First-principles data

Si: silicon with 1 P added and 3 Si removed, in charge state −1, structure 756b49 by DFT-r2SCAN => E − E$_{start}$ -0.60 eV